Calculations on In$_{4}$SbPBi$_{2}$ (space group I-4, #82) with AM05 yield a mixing energy relative to In$_{2}$SbBi and In$_{2}$PBi in the I-42d structure of 6.700 meV per atom.